Calculated properties

Q: What does DFT-r2SCAN give for DyRu2Ge2 (I4/mmm)?
A: The rms displacement at 298 K (Dy, c) is 0.099 Å, the rms displacement at 298 K (Dy, perpendicular to c) is 0.086 Å, the rms displacement at 298 K (Ru, c) is 0.077 Å, the rms displacement at 298 K (Ru, perpendicular to c) is 0.061 Å, the rms displacement at 298 K (Ge, c) is 0.073 Å and the rms displacement at 298 K (Ge, perpendicular to c) is 0.069 Å.

Task: estimate the DFT-r2SCAN result for RbCu3S2 (C2/m).
Answer: rms displacement at 298 K (Rb, a) 0.132 Å, rms displacement at 298 K (Rb, b) 0.132 Å, rms displacement at 298 K (Rb, c) 0.131 Å, rms displacement at 298 K (Cu, a) 0.142 Å, rms displacement at 298 K (Cu, b) 0.148 Å and rms displacement at 298 K (Cu, c) 0.137 Å

Q: What does r2SCAN+U+rVV10 give for NiS2O6F2 (P-3)?
A: The rms displacement at 298 K (F, c) is 0.110 Å and the rms displacement at 298 K (F, perpendicular to c) is 0.152 Å.

Task: estimate the r2SCAN+rVV10 result for C12H12Ag2CoN8 (P-42_1c).
Answer: rms displacement at 298 K (Ag, c) 0.134 Å, rms displacement at 298 K (Ag, perpendicular to c) 0.146 Å, rms displacement at 298 K (Co, c) 0.130 Å, rms displacement at 298 K (Co, perpendicular to c) 0.111 Å, rms displacement at 298 K (C, c) 0.148 Å and rms displacement at 298 K (C, perpendicular to c) 0.145 Å

Q: What does DFT-r2SCAN give for AgCuF3 (P-1)?
A: The rms displacement at 298 K (Ag, a) is 0.146 Å, the rms displacement at 298 K (Ag, b) is 0.141 Å, the rms displacement at 298 K (Ag, c) is 0.142 Å, the rms displacement at 298 K (Cu, a) is 0.099 Å, the rms displacement at 298 K (Cu, b) is 0.100 Å and the rms displacement at 298 K (Cu, c) is 0.107 Å.

Q: What does DFT-r2SCAN give for Ca3BN3 (P4/mmm)?
A: The rms displacement at 298 K (Ca, c) is 0.084 Å, the rms displacement at 298 K (Ca, perpendicular to c) is 0.082 Å, the rms displacement at 298 K (B, c) is 0.093 Å, the rms displacement at 298 K (B, perpendicular to c) is 0.080 Å, the rms displacement at 298 K (N, c) is 0.091 Å and the rms displacement at 298 K (N, perpendicular to c) is 0.093 Å.

Task: estimate the DFT-r2SCAN result for KScO2 (R-3m).
Answer: rms displacement at 298 K (K, c) 0.089 Å, rms displacement at 298 K (K, perpendicular to c) 0.098 Å, rms displacement at 298 K (Sc, c) 0.070 Å, rms displacement at 298 K (Sc, perpendicular to c) 0.062 Å, rms displacement at 298 K (O, c) 0.075 Å and rms displacement at 298 K (O, perpendicular to c) 0.073 Å

Q: What does DFT-r2SCAN give for LuCuS2 (P3m1)?
A: The rms displacement at 298 K (Lu, c) is 0.091 Å, the rms displacement at 298 K (Lu, perpendicular to c) is 0.079 Å, the rms displacement at 298 K (Cu, c) is 0.097 Å, the rms displacement at 298 K (Cu, perpendicular to c) is 0.123 Å, the rms displacement at 298 K (S, c) is 0.081 Å and the rms displacement at 298 K (S, perpendicular to c) is 0.084 Å.